## Sc<sub>7</sub>In<sub>3</sub>S<sub>12</sub> (P2<sub>1</sub>/m, No. 11)
r2SCAN+rVV10 results
density: 3.55 g/cm³
energy above the convex hull of competing phases: 24 meV atom⁻¹
cohesive energy: 5.21 eV atom⁻¹

## Zr<sub>16</sub>Al<sub>4</sub>C<sub>13</sub>S<sub>7</sub> (P3m1, No. 156)
DFT (r2SCAN) results
density: 5.49 g/cm³
energy above the convex hull of competing phases: 38 meV atom⁻¹
cohesive energy: 6.82 eV atom⁻¹
electronic density of states at the Fermi level N(E<sub>F</sub>): 0.23 per eV per atom